Simulation summary

rVV10 run on Sc3Co2In4 in P-6 finished: electronic DOS in a window of about ±0.4 eV centered on the Fermi energy = 0.632 states/eV per atom, DOS spin polarization near E_F = -12.04 %, maximum local spin moment = 0.594 μB